Simulation summary

step in which adsorbed CH2C(CH2)CH2O and adsorbed O react to give adsorbed CH2C(CH)CH2O and adsorbed OH on Ru(10-15) | r2SCAN+rVV10//rev-vdW-DF2 (remark: the same calculation in rev-vdW-DF2 missed its lab check) | activation barrier from the separately adsorbed reactants 1.69 eV
reaction of MoBr4(g) with 2 H2(g) to give Mo(s) and 4 HBr(g) | CCSD(T) with measured sublimation enthalpies | reaction enthalpy at 298 K -0.17 eV
free-standing (001) slab of polar orthorhombic (Pca21) Hf0.5Zr0.5O2 with 6 cation layers, polar axis c, Hf and Zr in alternate planes, with 1 × (F⁻ added on the positive face and H⁺ added on the negative face) per 26 Å² cell | r2SCAN+rVV10 (remark: not checked against measurements) | surface stress along the cell's 5.04 Å edge (positive if tensile) 1.64 N/m | surface stress perpendicular to the cell's 5.04 Å edge (positive if tensile) -0.89 N/m | magnitude of the shear surface stress along the cell's 5.04 Å edge 1.25 N/m
the gas-phase dissociative electron attachment e⁻ + InMe(OH2) → In(OH2)⁻ (as loosely held pieces) + CH3 | PBE0-D3(BJ)//ωB97X-D3(BJ) (remark: not checked against measurements) | thermochemical threshold energy at 0 K 1.62 eV
TiB2 in P6/mmm, W at an interstitial site (W_i) | PBEsol on r2SCAN geometries (remark: not checked against measurements; may not be converged with the cell's size; it pushes an atom of Ti off its site) | solution energy (against bulk W) 12.76 eV
cluster of 4 Mo atoms on α-cristobalite SiO2(101) terminated by 2.4 OSi(CH3)3 and 2.4 OH groups per square nanometer, lowest heaped or upright form | r2SCAN+rVV10 (remark: may include a change of the surface itself; an atom lies within the surface) | shortest Mo-Mo distance within the cluster 2.09 Å | shortest distance to a surface H atom 2.10 Å | net Bader charge on the cluster 0.36 e | net Hirshfeld spin moment on the cluster 0.1 μB | adhesion energy against the free cluster frozen in this shape (positive if bound) 2.19 eV
paired molybdenum and tellurium vacancies on adjacent sites in freestanding monolayer 2H-MoTe2 | r2SCAN+rVV10 with spin–orbit coupling (remark: such values missed their lab check) | transition level above valence band (+1/0) -0.07 eV | transition level below conduction band (+1/0) 1.10 eV | transition level relative to the vacuum level (+1/0) -5.01 eV | transition level above valence band (0/-1) 0.51 eV | transition level below conduction band (0/-1) 0.52 eV | transition level relative to the vacuum level (0/-1) -4.43 eV
hydroxylated anatase TiO2(001) at a terminal OH coverage of 4.7 nm⁻², C atom (in C2F3O2; bonded to 3 F and C) of the adsorbed product of the step OH* + CF3COOH → O2CCF3* + H2O, coverage 0.78 per nm² | PBEsol ΔSCF on r2SCAN+rVV10 geometries (remark: its lab check passed, but had no case like this; the real surface's full reconstruction is left out; the product may have lower forms) | core-level C 1s binding energy (from the vacuum level of the adsorbate-free surface, calibrated to one measured line) 297.36 eV
clean (-111) face of HfO2 in the monoclinic phase, surface O atom (bonded to H and 2 Hf; 0.1 Å above the adsorbate-free surface's top heavy atom) beside reacted HCl (split into Cl (on Hf) and H (on O)), coverage 0.76 per nm² | r2SCAN on r2SCAN+rVV10 geometries (remark: other products may be lower) | Bader charge of O (ground state) -1.31 e | Bader charge of O (with the core hole, counting its charge) -0.82 e
(100) silicon with a 2×1 dimer reconstruction and every dimer atom singly H-terminated, etch step (*Si)2(*SiH)SiH + HCl(g) → (*Si)2SiHCl + *SiH2 (HCl breaking the Si-Si dimer bond; doped with P; P in place of a subsurface Si, two bonds from the site), 1.18 nm² cell | transition-state theory on rev-vdW-DF2//r2SCAN+rVV10 (remark: r2SCAN+rVV10 missed its lab check on barriers; a state is metallic, and so sensitive to the k-mesh; for very heavy doping, and the dopant's effect is uncertain by about 0.1 eV) | log10 of the rate of crossing the barrier in s⁻¹ (from the gas at 1 Torr, per free site, 25 °C) -11.5 | log10 of the rate of crossing the barrier in s⁻¹ (from the gas at 1 Torr, per free site, 250 °C) -4.9 | log10 of the rate of crossing the barrier in s⁻¹ (from the gas at 1 Torr, per free site, 600 °C) -1.2 | log10 of the rate constant of crossing the barrier in s⁻¹ (from the adsorbed state, 25 °C) -4.9
substitutional N at the Ni site 0.7 Å below the Si-terminated NiSi2(111) surface, N relaxes off the site | RPBE on rescaled rev-vdW-DF2 geometries (remark: the same calculation in rev-vdW-DF2 missed its lab check on pure metals; reference state: a whole plane shifted sideways, so it may depend on the slab's size) | segregation energy (from the like site 3.8 Å deep, negative if this site is favored) -0.55 eV
tantalum occupying one molybdenum site in a single layer of 2H-MoS2 in vacuum with both in-plane lattice constants expanded by 2% | rev-vdW-DF2 | most stable charge with Fermi level in mid gap -1 e
clean TiN(100) surface, reaction [CH3O]* + Hf(NMe2)4 → NMe2* + [CH3O]Hf(NMe2)3 (Hf(NMe2)4 = tetrakis(dimethylamido)hafnium) at a full inhibitor layer of trimethoxy(propyl)silane (bound by Si(nPr)(OMe)3 → SiC5H13O2* + CH3O*; 1.7 per nm²), 1.78 nm² cell | optB88-vdW//r2SCAN+rVV10 (remark: not checked against measurements; an unconfirmed saddle) | transition-state energy (relative to the separated reactants) 0.26 eV
hydroxylated α-Al2O3(0001) slab carrying 15.3 bridging OH groups per square nanometer of surface, O atom (bonded to Mo; accepting an H bond from O) of intact adsorbed MoOCl4, coverage 0.73 per nm² | HSE06 ΔSCF on r2SCAN+rVV10 geometries (remark: its lab check passed, but had no case like this; a bond of the surface opens; less sure, as electrons probably drifted into a level that the hole pulls down) | core-level O 1s binding energy (from the vacuum level of the adsorbate-free surface, calibrated to one measured line) 536.00 eV | core-level O 1s binding-energy shift (relative to the substrate's own line) 1.84 eV
an isolated pair of neutral He and Tl atoms, lowest electronic state found | scalar-relativistic r2SCAN | highest occupied orbital energy (0.1 Å apart) -5.42 eV | highest occupied orbital energy (0.125 Å apart) -5.38 eV | highest occupied orbital energy (0.15 Å apart) -5.35 eV | highest occupied orbital energy (0.2 Å apart) -5.32 eV | highest occupied orbital energy (0.25 Å apart) -5.28 eV | highest occupied orbital energy (0.3 Å apart) -5.21 eV
Me2S2 adsorbed on bare Cu(111), coverage 1.14 per nm², intact | r2SCAN+rVV10 (remark: at best metastable, as a reacted form is lower in r2SCAN+rVV10) | deformation energy of the surface 0.09 eV | deformation energy of the adsorbate 0.13 eV | interaction energy of the deformed adsorbate and surface -1.49 eV | nonlocal dispersion term of the adsorption energy -0.49 eV
bulk MgO in Fm-3m, etch reaction MgO(s) + 2 HCl(g) + 2 PMe3(g) → MgCl2(PMe3)2(g) + H2O(g) | HSE06-D3(BJ)//r2SCAN+rVV10 (remark: only r2SCAN+rVV10 has a lab check's verdict) | overall reaction energy per atom removed -0.61 eV
3C-SiC in F-43m, La on Si's site | DD-RSH-CAM (remark: this method missed its lab check on levels) | emission width at 300 K (hole capture at charge -1) 0.45 eV
amorphous Si2N2O surface terminated with 1.7 NH2, 3.4 OH and 3.4 NH groups per nm², reaction O-H* + Si3H8 → O-SiH2(SiH3)* + SiH4, 1.18 nm² cell | ωB97M-V//r2SCAN+rVV10 (remark: r2SCAN+rVV10 missed its lab check on barriers; its edge-sharing tetrahedra may be unusually reactive; one patch of a glass that a learned potential made; the slab has a lower form) | activation barrier (from the adsorbed state) 1.72 eV | transition-state energy (relative to the separated reactants) 1.03 eV
aqueous oxidation of the Si-Si bond of SiF-Si across the dimer of a nine-atom cage cut from Si(100) and capped with H (a cluster model of silicon) by HO2⁻, 3 further explicit waters, etchant at 1 mol/L, multistep oxidation | r2SCAN-D4/SMD//B3LYP-D4 (remark: this method missed its lab check) | Gibbs energy barrier at 25 °C (largest rise from the reactants or any minimum reached first, even off the path) 45.5 kJ/mol | log10 of the Eyring rate per bond in s⁻¹ (25 °C, 1 mol/L of etchant) 4.8
body-centered cubic Ta, r2SCAN structure | HSE06 | mean Fermi velocity 7.82 ×10⁵ m/s
the aqueous equilibrium [AuCl2(H2O)2]⁺ ⇌ [AuCl2(OH)(H2O)] + H⁺ | PBE0-D3(BJ)/SMD//B3LYP-D4 with 12 explicit outer waters (remark: the same calculation in ωB97M-V/SMD missed its lab check; the method's mean absolute error on like measurements is 2.2 log units) | pKa at 25 °C -1.5
F interstitial in an amorphous Ga-Zn mixed oxide (Ga:Zn = 5:1 by moles of metal), at a site where it rests at charge -1 as a fluoride ion, with F bonded to Ga at 2.08 Å, Ga at 2.13 Å, Fermi level at the conduction band minimum, against ½F2 | r²SCAN (remark: a learned potential made the glass; not checked against measurements; one site in one model) | formation energy (charge -1) -3.89 eV
gas-phase reaction Sn(acac)2 + H2O → Sn(OH)(acac) + Hacac, acac: acetylacetonato | transition-state theory on ωB97M(2)//PBE0-D3(BJ) (remark: not checked against measurements; the barrier from the reactants' complex may be much higher) | log10 of the rate per molecule in s⁻¹ under 100 Pa of the co-reactant (200 °C) -5.0 | log10 of the rate per molecule in s⁻¹ under 100 Pa of the co-reactant (300 °C) -3.7 | log10 of the rate per molecule in s⁻¹ under 100 Pa of the co-reactant (400 °C) -2.8